According to DFT (r2SCAN), orthorhombic Y₂ZrS₅ in #62 has a C11 of 131 GPa, a C12 of 67.4 GPa, a C13 of 56.1 GPa, a C22 of 171 GPa, a C23 of 57.5 GPa and a C33 of 151 GPa.
At the r2SCAN+U level, FeSO4 in Pnma shows a C11 of 168 GPa, a C12 of 60.3 GPa, a C13 of 65.8 GPa, a C22 of 101 GPa, a C23 of 42.2 GPa and a C33 of 114 GPa.
At the DFT (r2SCAN) level, orthorhombic KTl₂F₇ in #65 shows a C44 of 0.2 GPa, a C55 of 8.9 GPa and a C66 of 18.0 GPa.
According to DFT (r2SCAN), orthorhombic Ca₃Pt₄As₄ in #47 has a C44 of 42.1 GPa, a C55 of 35.9 GPa and a C66 of 4.8 GPa.
According to DFT (r2SCAN), triclinic PdSn(BO₃)₂ in #2 has a C11 of 374 GPa, a C12 of 118 GPa, a C13 of 120 GPa, a C22 of 218 GPa, a C23 of 95.6 GPa and a C33 of 167 GPa.
At the DFT (r2SCAN) level, triclinic MgAl₂Si₆O₁₆ in #1 shows a C45 of -1.5 GPa, a C46 of -1.6 GPa and a C56 of 4.5 GPa.
At the DFT (r2SCAN) level, monoclinic KLiZnO₂ in #12 shows a C44 of 22.1 GPa, a C55 of 39.7 GPa, a C66 of 35.3 GPa, a C15 of -2.8 GPa, a C25 of -1.1 GPa and a C35 of -7.8 GPa.
At the DFT (r2SCAN) level, triclinic NiPt₂Si₂ in #2 shows a C45 of 3.6 GPa, a C46 of 0.8 GPa and a C56 of 15.6 GPa.
At the r2SCAN+rVV10 level, monoclinic Cr₃Nb₅Se₂₀ in #6 shows a C46 of 9.0 GPa.
At the DFT (r2SCAN) level, cubic La₆In₂C in #225 shows a C11 of 73.1 GPa, a C12 of 24.3 GPa and a C44 of 27.9 GPa.
According to DFT (r2SCAN), monoclinic Ca₄RhAg in #15 has a C11 of 58.7 GPa, a C12 of 12.8 GPa, a C13 of 18.4 GPa, a C22 of 54.9 GPa, a C23 of 19.4 GPa and a C33 of 61.7 GPa.
According to DFT (r2SCAN), tetragonal YRS (YbRh₂Si₂) in #139 has a C11 of 257 GPa, a C12 of 117 GPa, a C13 of 84.6 GPa, a C33 of 243 GPa, a C44 of 86.1 GPa and a C66 of 128 GPa.